Computed values

r2SCAN run on Hf2ZrTiO8 [Cmm2], +2.4% biaxial strain in the (001) plane, other dimensions held finished: lowest optical phonon at the zone centre (negative if imaginary) = -46.18 cm⁻¹, mean electronic relative permittivity = 5.008, long-wavelength refractive index (mean over directions) = 2.238
PET-OMat-S (machine-learned potential) run on HfIrCu [Cmcm], -0.8% biaxial strain in the (010) plane finished: lowest optical phonon at the zone centre (negative if imaginary) = 80.19 cm⁻¹
PBEsol run on Zr2Nb5 [R-3m] finished: lowest optical phonon at the zone centre (negative if imaginary) = 37.05 cm⁻¹
HSE06 run on Cs2KMoBrF5 [I4mm], +3% equibiaxial strain in (001) finished: lowest optical phonon at the zone centre (negative if imaginary) = 43.52 cm⁻¹
rVV10 run on Mo2TiS3Se3 [P3m1], lattice fixed to that of Hf2TiS3Se3 finished: lowest optical phonon at the zone centre (negative if imaginary) = -71.64 cm⁻¹
HSE06 run on ZrIrZnIn [F-43m], -1% uniaxial deformation along [110] (remark: doubtful: differences from other cells or methods may come from unequal k-meshes, smearings or other settings) finished: lowest optical phonon at the zone centre (negative if imaginary) = 99.42 cm⁻¹
HSE06+D3(BJ) run on NS2O [P-1], external pressure of 6 GPa finished: lowest optical phonon at the zone centre (negative if imaginary) = 47.09 cm⁻¹
PET-OMat-S (machine-learned potential) run on Sc4PAs3 [Cmmm] finished: lowest optical phonon at the zone centre (negative if imaginary) = 111.2 cm⁻¹